Simulation summary

r2SCAN on r2SCAN+rVV10 geometries gives a surface O atom (bonded to H and Si, and to Hf of the adsorbate; donating an H bond to O; 0.1 Å below the adsorbate-free surface's top heavy atom) beside the adsorbed product of the step O-H* + HfBr4 → O-HfBr3* + HBr on low-cristobalite SiO2 (101) facet terminated by single silanols at 4.9/nm² (coverage 0.61 per nm²) (remark: the product may have lower forms) a ground-state QTAIM charge of O of -1.49 e and a Bader charge on O in the core-hole state, including the charge of the hole of -1.06 e.